When surface-bound BH on the (111) facet of platinum (simulation cell of 1.29 nm² in the surface plane) is calculated with RPBE//rev-vdW-DF2, the mean formation energy per adsorbate at 14.8 per nm², against BH3(g) and H2(g) is -1.29 eV.